Simulation summary

Formula & Space group & Method & Refractive index at 589 nm (at 41° from c) & Refractive index at 589 nm (at 26° from a) & Refractive index at 589 nm (at 13° from b) \\
\hline
MgSnP$_2$O$_7$ & P$\bar{1}$ & r2SCAN shifted to the HSE06 gap & 1.79 & 1.82 & 1.84 \\